Computed values

Task: estimate the HSE06 result for interstitial H next to interstitial H in h-BN (P63/mmc) (at the measured lattice, charge +1, spin 1/2, about Cs symmetry, nucleus: B with 3 N at 1.44 to 1.45 Å, 3.03 Å from the atom with the most spin, mean of 2 alike) (remark: this charge is never the stable one).
Answer: CQ(¹¹B) 3.66 MHz, quadrupolar asymmetry parameter ηQ 0.09, net unpaired spin inside the atomic Voronoi polyhedron 0.002 electrons, l = 0 projected spin population in the atom's PAW sphere -0.001 electrons and l = 1 component of the spin population in the atom's PAW sphere -0.003 electrons